Calculated properties

α-cristobalite SiO2(101) with 4.9 single silanols per nm², band of the antisymmetric C-H stretch of CH3 bonded to Ga (4 modes per cell) at the reacting site after the step O-H* + GaMe3 → O-GaMe2* + CH4, 1.6 nm² cell by r2SCAN+rVV10 (remark: the product may have lower forms) → mean internuclear distance r of the bonds taking part in the stretch 1.092 Å, interatomic force constant along the bond axis, from the Cartesian Hessian 30.5 eV/Å²
otherwise hydrogen-covered silicon (111) face, band of the antisymmetric P-H stretch of PH2 bonded to Si (one mode per cell) at the reacting site after the step PH3(g) → PH2* + H* (at two neighbouring top atoms (bare Si and bare Si)), slab model with a cell area of 1.2 nm² by rev-vdW-DF2 (remark: the product may have lower forms) → mean internuclear distance r of the bonds taking part in the stretch 1.436 Å